MS0 predicts that CoCr2TiSe6 (space group R3) has a net magnetic moment of 0.5 μB/atom.
PBEsol predicts that WCo7 (space group I4/mmm) has a net magnetic moment of 0.9 μB/atom.
HSE06 predicts that rhombohedral Fe₃CoSi₄ (space group R3) (+3.6% (0001) biaxial strain, out-of-plane dimension fixed) has a net magnetic moment of 0.6 μB/atom.
rev-vdW-DF2 gives MnBr3 (space group R-3) (spins alternating (0001) planes) a net magnetic moment of 0.0 μB/atom.